First-principles data

When PbCdCl6 (P312) is calculated with r2SCAN+rVV10, the calculated band gap is 1.8 eV.
When NbInMg₂O₆ (R3) is calculated with r2SCAN+rVV10, the calculated band gap is 3.7 eV.
We ran HSE06 on PbCdP₁₄ (Pnma) and found that its calculated band gap is 2.1 eV.
When Hg₂SeS₃O₁₄ (Pc) is calculated with HSE06+D3, the calculated band gap is 4.0 eV.